DFT results

When Hf on Si's site next to a vacancy of O in alpha-quartz SiO2 [P3221] (charge -1, spin 1/2, about C1 symmetry, nucleus: O with 2 Si at 1.59 to 1.68 Å, 3.82 Å from the atom with the most spin) is calculated with HSE06 hybrid DFT (remark: a lower, rearranged state exists), the p-orbital spin population in the atom's PAW sphere is 0.008 electrons.